Computed values

formula & symmetry & system & functional & remark & vertical emission energy if radiative (electron capture at charge 0) [eV] & vertical photoionization energy (electron release from charge -1) [eV] & vertical emission energy if radiative (hole capture at charge -1) [eV] & vertical photoionization energy (hole release from charge 0) [eV] \\
\hline
polar orthorhombic hafnium oxide & Pca21 & N dopant on an O site, 3-fold Hf-coordinated O site, mean distance 2.10 Å, total magnetic moment 1 μB for q = 0 and 0 μB for q = -1, metastable configuration for q = -1 & HISS & such values missed their lab check & 2.62 & 5.25 & 1.72 & 4.35 \\